DFT results

Hg on Hf's site in monoclinic HfO2 [P21/c] (net spin 1 μB at charge +1 and 0 μB at charge 0) was studied in DD-r2SCAN (remark: the host also self-traps holes; such values missed their lab check), where its vertical emission energy for recombination of a valence band hole with the defect in charge state 0 equals 0.54 eV and its vertical photoionization energy for hole emission from charge state +1 equals 2.74 eV.